Calculated properties

When the (11$\bar{2}$0) surface of yttrium orthoaluminate (space group R$\bar{3}$c) (8.0 Å slab) is calculated with PBE, the theoretical bandgap energy is 3.86 eV.
When the (0001) surface of yttrium oxide (space group R$\bar{3}$c) (5.1 Å slab) is calculated with HSE06, the E$_{vac}$ − E$_{CBM}$ is 1.18 eV. Measurements on Y2O3 (Ia-3) find an electron affinity of 1.84 eV.
When the (10$\bar{1}$0) surface of Ge1 Si1 (space group P6$_{3}$mc) (d$_{slab}$ = 10.2 Å, hydrogen termination) is calculated with HSE06@PBE, the theoretical direct band gap is 1.398 eV.
When the (0001) surface of hexagonal chromium disilicide (8.4 Å slab) is calculated with LDA, the work function is 4.48 eV. As measured, CrSi2 (P6222) has a work function of 3.9 eV (approximate mid-value of reported values).
When a $\mathrm{Fe_{Mg}}$ center in magnesium oxide (sublattice concentration 1/27) is calculated with PBE, the M$_{tot}$ per cell is 4 Bohr magnetons and the highest spin magnetic moment among all atomic sites is 3.516 Bohr magnetons.
We ran PBE+D3(BJ) on Cr substituting for Mo in MoWS4 (space group P-6m2) (1 in 4) (remark: doubtful) and found that its substitutional energy is 0.79 eV.
When the (11-20) surface of MgZnO2 (space group P3m1) (4.9 Å film) is calculated with PBEsol, the ⟨d$_{NN}$⟩ is 1.906 Å, the height difference between the highest and lowest nuclei in the film is 3.294 Å and the minimum nearest-neighbour distance is 1.866 Å.
When the (010) surface of Mo1 W3 (space group Cmmm) (9.0 Å slab) is calculated with MACE-MPA-0 (machine-learned potential), the γ$_{surf}$ is 3.17 J/m2.